Task: estimate the r2SCAN meta-GGA result for cubic praseodymium dihydride.
Answer: density 5.53 g/cm³, energy above competing phases -22 meV/atom and states at Fermi level 0.26 per eV per atom
When PrH2 (Fm-3m) is measured, the density is 5.65 g/cm³.

Q: What does r2SCAN meta-GGA give for C14 Laves phase ScTc2?
A: The density is 7.95 g/cm³, the energy above competing phases is -111 meV/atom and the states at Fermi level is 1.04 per eV per atom.

Task: estimate the rev-vdW-DF2 result for hexagonal Li2O2 (P63/mmc).
Answer: density 2.34 g/cm³ and energy above competing phases -40 meV/atom
Experimentally, it has a density of 2.297 g/cm³.

Task: estimate the r2SCAN meta-GGA result for CaAlO(BO3) (Ccc2, orthorhombic).
Answer: density 2.61 g/cm³, energy above competing phases 10 meV/atom and cohesive energy 6.46 eV/atom

Q: What does r2SCAN meta-GGA give for calcium metaborate(II)?
A: The density is 2.88 g/cm³, the energy above competing phases is -10 meV/atom and the cohesive energy is 6.62 eV/atom.
As measured, it has a density of 2.885 g/cm³ (II, high-pressure form made at 12-15 kbar).

Q: What does r2SCAN meta-GGA give for GdBiFe2O6 (R3, rhombohedral)?
A: The density is 7.93 g/cm³, the energy above competing phases is 48 meV/atom and the cohesive energy is 5.35 eV/atom.

Q: What does r2SCAN meta-GGA give for GaHf2(CN2)N3 (P-6m2, hexagonal)?
A: The density is 7.80 g/cm³, the energy above competing phases is 134 meV/atom and the cohesive energy is 6.27 eV/atom.

Q: What does r2SCAN+rVV10 give for ordered Mg0.2Zn0.8S (Imm2, orthorhombic)?
A: The density is 3.71 g/cm³, the energy above competing phases is 20 meV/atom and the cohesive energy is 3.49 eV/atom.

Q: What does r2SCAN meta-GGA give for Ba2AuO4 (I4/mmm, tetragonal)?
A: The density is 7.76 g/cm³, the energy above competing phases is 61 meV/atom, the cohesive energy is 4.49 eV/atom and the states at Fermi level is 0.08 per eV per atom.

Q: What does r2SCAN meta-GGA give for ZnAl2Zr7N11 (P31m, trigonal)?
A: The density is 5.89 g/cm³, the energy above competing phases is 48 meV/atom, the cohesive energy is 6.47 eV/atom and the states at Fermi level is 0.13 per eV per atom.

Task: estimate the r2SCAN meta-GGA result for ordered Li3Sc0.5Ga0.5N2 (I2_13, cubic).
Answer: density 3.02 g/cm³, energy above competing phases 2 meV/atom and cohesive energy 3.82 eV/atom

Task: estimate the r2SCAN+rVV10 result for MgAl3NOF12 (P1).
Answer: density 2.95 g/cm³, energy above competing phases -7 meV/atom and cohesive energy 5.08 eV/atom

Task: estimate the r2SCAN meta-GGA result for Pd7Se2 (P21/c).
Answer: density 10.54 g/cm³, energy above competing phases 17 meV/atom, cohesive energy 3.92 eV/atom and states at Fermi level 0.47 per eV per atom

Task: estimate the r2SCAN meta-GGA result for elemental mercury (Immm, orthorhombic).
Answer: density 12.54 g/cm³, cohesive energy 0.46 eV/atom and states at Fermi level 0.223 per eV per atom
As measured, Hg (solid, R-3m) has a density of 14.17 g/cm³ (solid at melting point) and a cohesive energy of 68 kJ/mol.

Q: What does r2SCAN meta-GGA give for rhombohedral chromium sesquisulfide?
A: The density is 3.86 g/cm³, the energy above competing phases is -53 meV/atom and the cohesive energy is 4.20 eV/atom.
As measured, it has a density of 3.77 g/cm³ (rhombohedral). As measured, Cr2S3 (phase not stated) has a cohesive energy of 4.05 eV per atom (heats of formation).

Task: estimate the r2SCAN+rVV10 result for In5As3Se3 (Pmm2, orthorhombic).
Answer: density 5.39 g/cm³, energy above competing phases 15 meV/atom and cohesive energy 3.26 eV/atom